Within vdW-DF2, I substituting for S in TiS2 (I41/amd) (1 in 16) is found to have a calculated width of the largest electronic gap close to EF of 0.306 eV and a calculated HOMO-LUMO gap of 0.000 eV. Experiment gives undoped TiS2 (C6 (CdI2 type), P-3m1) an optical gap of 0.7 eV (298 K, near-stoichiometric, slightly Ti-rich).